compound  symmetry  system  functional  (-/2-) charge transition level above the VBM [eV]  (-/2-) charge transition level below the CBM [eV]
YCN2F  P21/m, #11  N antisite on the F site (N_F)  r2SCAN with HSE06 band edges  2.74  1.82